Calculated properties

r2SCAN run on Mg3NiO4 (Pm-3m), -3% uniaxial strain along [110] finished: highest zone-centre vibration of the computed cell = 589.5 cm⁻¹, largest spin moment on one atom = 1.564 μB, energy relative to the unstrained cell = 8.738 meV/atom, uniaxial stress, positive in tension = -10.35 GPa
PET-MAD-S 1.6 (machine-learned potential) run on ScCuAl2 (C2/m) finished: highest zone-centre vibration of the computed cell = 375.5 cm⁻¹
PET-OMat-S (machine-learned potential) run on Tl2Cu6Se3S (Cm, no. 8) finished: highest zone-centre vibration of the computed cell = 280.9 cm⁻¹
r2SCAN run on Mg3BeTe4 (P-43m, no. 215) finished: highest zone-centre vibration of the computed cell = 391.3 cm⁻¹, energy of mixing from BeTe and MgTe in the F-43m structure = 41.50 meV/atom
PBEsol run on Pb2Sn2SeS2Te (Pmmm, no. 47) finished: highest zone-centre vibration of the computed cell = 212.2 cm⁻¹
HSE06+D3(BJ) run on MgAl2F8 (C2/m, no. 12) finished: highest zone-centre vibration of the computed cell = 862.7 cm⁻¹
MACE-MPA-0 (machine-learned potential) run on CrWSb4 (I422, no. 97) finished: highest zone-centre vibration of the computed cell = 164.2 cm⁻¹, energy of mixing from CrSb2 and WSb2 in the I4/mcm structure = -13.18 meV/atom
MACE-MPA-0 (machine-learned potential) run on CsTlTaSI5 (Imm2, no. 44) (remark: doubtful: it relaxed to a cell whose proportions differ from the given one's by over 8%) finished: highest zone-centre vibration of the computed cell = 488.5 cm⁻¹, energy of mixing from Cs2TaSI5 and Tl2TaSI5 in the I4mm structure = 2.141 meV/atom